{"compound": "YPd2Cu2Ag", "space_group": "Imm2", "system": "(101) surface", "method": "DFT (r2SCAN)", "surface energy [J/m2]": 1.46}
{"compound": "Hf3Nb2Ga3", "space_group": "P63/mcm", "system": "(21-31) surface", "method": "DFT (r2SCAN)", "surface energy [J/m2]": 2.31}
{"compound": "hexagonal AuPt5Hf2", "space_group": "P-62m, #189", "system": "(21-30) face", "method": "DFT (r2SCAN)", "surface energy [J/m2]": 1.90}
{"compound": "ThAuGe", "space_group": "P63/mmc", "system": "(10-12) surface", "method": "r2SCAN+rVV10", "surface energy [J/m2]": 1.27}
{"compound": "orthorhombic SnZnS3", "space_group": "Cmc2_1, #36", "system": "(010) face", "method": "r2SCAN+rVV10", "surface energy [J/m2]": 0.16}
{"compound": "NbRh2", "space_group": "Pnma", "system": "(001) surface", "method": "DFT (PBE)", "surface energy [J/m2]": 2.08}
{"compound": "Er5Pt4", "space_group": "R-3m", "system": "(11-20) surface", "method": "DFT (r2SCAN)", "surface energy [J/m2]": 1.18}
{"compound": "Ca3Mg4Ge4", "space_group": "Immm", "system": "(110) surface", "method": "DFT (r2SCAN)", "surface energy [J/m2]": 0.82}
{"compound": "tetragonal Al2Ba", "space_group": "P4/nmm, #129", "system": "(001) face", "method": "DFT (PBE)", "surface energy [J/m2]": 0.21}
{"compound": "orthorhombic Pt2BaK", "space_group": "Pmmn, #59", "system": "(001) face", "method": "DFT (PBE)", "surface energy [J/m2]": 0.26}
{"compound": "monoclinic SnPtAc", "space_group": "P2_1/c, #14", "system": "(010) face", "method": "r2SCAN+rVV10", "surface energy [J/m2]": 1.10}
{"compound": "cubic AlReHf2", "space_group": "Fm-3m, #225", "system": "(110) face", "method": "r2SCAN+rVV10", "surface energy [J/m2]": 2.24}
{"compound": "triclinic ordered Ta0.5Nb0.5ON", "space_group": "P-1, #2", "system": "(011) face", "method": "r2SCAN+rVV10", "surface energy [J/m2]": 2.04}
{"compound": "rhombohedral CaCsP", "space_group": "R-3m, #166", "system": "(0001) face", "method": "r2SCAN+rVV10", "surface energy [J/m2]": 0.10}
{"compound": "hexagonal AuCuBa", "space_group": "P-6m2, #187", "system": "(10-12) face", "method": "DFT (PBE)", "surface energy [J/m2]": 0.62}
{"compound": "HfRe", "space_group": "Pm-3m", "system": "(110) surface", "method": "DFT (PBE)", "surface energy [J/m2]": 2.51}
{"compound": "BaHo2NiO5", "space_group": "P4/mbm", "system": "(111) surface, no spin", "method": "DFT (r2SCAN)", "remark": "may be polar", "surface energy [J/m2]": 1.62}
{"compound": "Th2Al", "space_group": "I4/mcm", "system": "(211) surface", "method": "DFT (PBE)", "surface energy [J/m2]": 1.18}
{"compound": "TlTe", "space_group": "Fm-3m", "system": "(100) surface", "method": "DFT (PBE)", "surface energy [J/m2]": 0.14}
{"compound": "trigonal Th4Na2P5", "space_group": "P-3m1, #164", "system": "(0001) face", "method": "r2SCAN+rVV10", "surface energy [J/m2]": 0.31}
{"compound": "orthorhombic CdPt2Ba2", "space_group": "Immm, #71", "system": "(010) face", "method": "DFT (PBE)", "surface energy [J/m2]": 0.44}
{"compound": "antiperovskite AlLa3N", "space_group": "Pm-3m, #221", "system": "(111) face", "method": "r2SCAN+rVV10", "surface energy [J/m2]": 1.24}
{"compound": "chalcopyrite BeSiN2", "system": "(110) face", "method": "DFT (r2SCAN)", "surface energy [J/m2]": 2.72}
{"compound": "LuGe", "space_group": "Cmcm", "system": "(010) surface", "method": "DFT (PBE)", "surface energy [J/m2]": 1.03}
{"compound": "monoclinic AlIr2Sr2", "space_group": "C2/c, #15", "system": "(111) face", "method": "DFT (PBE)", "surface energy [J/m2]": 0.91}
{"compound": "B2 RuTi", "system": "(111) face", "method": "r2SCAN+rVV10", "surface energy [J/m2]": 3.44}
{"compound": "tetragonal Ni2BaB2", "space_group": "I4/mmm, #139", "system": "(001) face, ISPIN = 1", "method": "DFT (r2SCAN)", "surface energy [J/m2]": 0.94}
{"compound": "rhombohedral Bi4K3Te8", "space_group": "R-3m, #166", "system": "(01-12) face, another termination", "method": "DFT (r2SCAN)", "surface energy [J/m2]": 0.18}
{"compound": "L12-ordered Au3Cu", "system": "(221) face", "method": "DFT (PBE)", "surface energy [J/m2]": 0.91}
{"compound": "spinel Ge3N4", "system": "(100) face, another termination", "method": "r2SCAN+rVV10", "surface energy [J/m2]": 2.55}
{"compound": "tetragonal Pd2CsP2", "space_group": "I4/mmm, #139", "system": "(103) face", "method": "DFT (PBE)", "remark": "perhaps lowered by a distortion", "surface energy [J/m2]": 0.37}
{"compound": "orthorhombic YCaGe3", "space_group": "Cmcm, #63", "system": "(010) face", "method": "DFT (r2SCAN)", "surface energy [J/m2]": 0.54}